Computed values

Compound & Symmetry & Case & measured & Method & Remark & Result \\
\hline
hafnium disulfide & - & Sb substitutional on S in a sheet, 4.17% Sb substitution & - & HSE & doubtful: the k-mesh, or the interpolation on it, may be too coarse & electron affinity 5.4 eV \\
ThCr2Si2-type Pd2LaAs2 (100) surface & - & 8.5 Å thick & - & RPBE & - & work function 3.7 eV \\
Nb4C3N & P-6m2, No. 187 & - & - & MACE-MPA-0 (machine-learned potential) & - & shear modulus (Hill average) 90.40 GPa; Young's modulus (Hill average) 247.8 GPa; elastic constant C11 476.0 GPa; elastic constant C12 250.1 GPa; elastic constant C13 208.3 GPa; elastic constant C33 594.3 GPa \\
PtTiSe2Te2 & Cm, No. 8 & freestanding sheet, 1L & - & DFT-LDA & doubtful & electron affinity 4.8 eV \\
GeS & R3m & - & GeS (alpha-SnS type, Pnma): bulk modulus = 40.7 GPa & rev-vdW-DF2 & - & bulk modulus 44 GPa \\
NiPdCoFe3 (010) surface & Cm, No. 8 & 7.2 Å thick & - & GGA-PBEsol & - & mean distance to the nearest neighbour 2.424 Å; distance between the film's outermost nuclei 5.582 Å; shortest distance between two atoms 2.375 Å \\
PtSrAs (11-20) surface & P63/mmc, No. 194 & 6.5 Å thick & - & revPBE & doubtful & density of states within about 0.4 eV of the Fermi level 0.889 states/eV per atom \\
YCl3 & C2/m & sheet, 1 layer & - & PBE+D3(BJ) & - & cleavage energy 0.2 J/m2 \\
Ga2Zn3Ag3 & Amm2, No. 38 & - & - & RPBE & - & density of states within about 0.4 eV of the Fermi level 0.261 states/eV per atom \\
NbP2 & C2/m & neutral B interstitial, 36-atom cell & - & GGA-PBEsol & - & largest shift of a host atom 0.271 Å \\
gallium phosphide & I-4m2, No. 119 & Zn substitutional on Ga, 25% Zn-doped, under +1.5% (001) epitaxial strain & - & GGA-PBEsol & - & lattice constant a 3.901 Å; lattice constant c 5.309 Å; mean distance from the doped site to its 4 nearest neighbours 2.347 Å; change in volume per atom -0.983 % \\
ZnCd3Mg2Te6 & C222, No. 21 & Sb substitutional on Te (next to 2 Cd, 1 Mg and 1 Zn), 8.33% Sb substitution & - & GGA-PBE & doubtful: the moment doesn't fit the electron count, so bands are partly filled on this k-mesh & net spin moment of the cell 0.658 μB; largest spin moment on one atom 0.136 μB \\
MoWGeSi3 & P4mm, No. 99 & Re substitutional on Mo, 1-in-4 replacement & - & MS2 & - & density of states within about 0.4 eV of the Fermi level 0.155 states/eV per atom \\
Pd6Ba3P3SbAs2 & Cm, No. 8 & - & - & GGA-PBEsol & - & volume 21 Å³/atom \\
zirconium molybdate & P-3m1, No. 164 & - & ZrMo2O8 (monoclinic, C2/c): density = 4.771 g/cm³ (powder, X-ray density, X-ray diffraction) & PBE+D3(BJ) & - & lattice constant a 5.899 Å; lattice constant c 5.851 Å; density 3.872 g/cm³; mean distance to the nearest neighbour 1.783 Å; mean spacing of the layers 5.851 Å \\
zinc tin arsenide & R3m, No. 160 & Te substitutional on As (next to 1 Sn and 3 Zn), 1-in-14 replacement & - & r²SCAN & - & substitution energy 0.1 eV \\
PdK2C2 (11-20) surface & P-3m1, No. 164 & 10.4 Å thick & - & HSE06@PBE & - & ionization energy 3.5 eV \\
platinum digermanide (001) surface & Pnnm, No. 58 & 4.4 Å thick & - & GGA-PBEsol & - & mean distance to the nearest neighbour 2.462 Å; distance between the film's outermost nuclei 2.980 Å; shortest distance between two atoms 2.442 Å \\
AcH2 & Fm-3m & N substituting for H, 1 in 32 & - & r2SCAN+D3(BJ)-ATM & - & density of states within about 0.4 eV of the Fermi level 0.274 states/eV per atom \\
SnSiO4 & Cmmm, No. 65 & neutral Sn vacancy defect, 24-atom supercell at +2% (001) epitaxial strain, {001} in tetragonal indexing & - & GGA-PBEsol & doubtful: the moment doesn't fit the electron count, so bands are partly filled on this k-mesh & net spin moment of the cell 3.683 μB; largest spin moment on one atom 0.588 μB \\
LiCaAs (10-10) surface & P-62m, No. 189 & 12.4 Å thick & - & HSE06@PBE & - & calculated band gap 1.4 eV \\
Pd5Co2Fe & Pm, No. 6 & - & - & MACE-MPA-0 (machine-learned potential) & - & shear modulus (Hill average) 61.54 GPa; Young's modulus (Hill average) 164.7 GPa; highest zone-centre vibration of the computed cell 236.8 cm⁻¹ \\
SiGe & R-3m, No. 166 & neutral Ge-on-Si antisite defect, 64-atom supercell, Ge-rich conditions & - & MACE-MPA-0 (machine-learned potential) & - & formation energy 0.1 eV \\
CuCoFe2 (110) surface & Pmmm, No. 47 & 6.2 Å thick & - & PET-OMat-S (machine-learned potential) & - & surface energy 2.0 J/m2 \\